AgS (space group C2/c), (010) surface, 4.2 Å film by DFT (PBEsol) → computed E_gap 0.00 eV
strontium hydride (SrH₂) (space group #225) by r2SCAN meta-GGA → highest Γ-point phonon frequency of the simulation cell 1037 cm⁻¹
W₆Mo (space group #12) by PET-OMat-S (machine-learned potential) → lowest zone-center optical phonon frequency (negative if imaginary) 97.78 cm⁻¹
rock-salt NaCl (space group Fm-3m) by DFT (PBEsol) → mean high-frequency relative permittivity 2.568, static refractive index n(0) averaged over directions 1.603, linear birefringence (e-ray index minus o-ray index) 0.000; vs expt.: electronic permittivity 2.32, refractive index 1.544 (rocksalt, white light)
Ag2Cu3NiSn2 (space group Amm2) by DFT (PBEsol) → average DOS within approximately ±0.4 eV of the Fermi level 0.386 states/eV per atom
Zn₄SnSiO₈ (space group #82), indium substitutional on zinc (In_Zn), 1 of 8 replaced by DFT (PBEsol) → computed largest E_g near the Fermi energy 1.326 eV, computed E_gap (HOMO-LUMO) 0.000 eV
silver (Ag) (space group #225), (001)-oriented surface, film thickness 12.4 Å by BLYP → average DOS within approximately ±0.2 eV of the Fermi level 0.263 states/eV per atom
rock-salt YSb (space group Fm-3m), neutral Y vacancy, 32-atom cell by LAK → average DOS within approximately ±0.4 eV of the Fermi level 0.249 states/eV per atom
Mg3Sb2 (space group P-3m1), neutral Mg vacancy (6-fold site), 45-atom cell by DFT (PBEsol) → average nearest-neighbor outward relaxation at the defect site 0.053 Å, maximum atomic displacement in the host lattice 0.092 Å
HfSeTe (space group P3m1), sheet, 4 layers by MS2 → average DOS within approximately ±0.2 eV of the Fermi level 0.203 states/eV per atom
PdTeSe (space group #198) by PET-OMAD-S (machine-learned potential) → E_f -0.30 eV/atom
FeCoB₂ (space group #31) by DFT (PBE) → average DOS within approximately ±0.2 eV of the Fermi level 0.597 states/eV per atom, spin polarization ratio near the Fermi energy -66.20 %, largest local spin magnetic moment μ_spin 1.212 Bohr magnetons
Sn₂SiGe₃ (space group #8), (010)-oriented surface, 4.2 Å thick hydrogen-passivated film by DFT (PBE) → EA 2.83 eV
CuSnO₂ (space group #99) by PBE+D3(BJ) → E_f -0.82 eV/atom
YScNb₂O₈ (space group #3), neutral niobium self-interstitial (Nbᵢ), supercell size: 24 atoms by DFT (PBEsol) → maximum atomic displacement in the host lattice 0.260 Å
Ga₄Se₃S (space group #156), -2.4% biaxial strain in the (0001) plane by PBE+D4 → computed largest E_g near the Fermi energy 1.360 eV, computed E_gap (HOMO-LUMO) 1.360 eV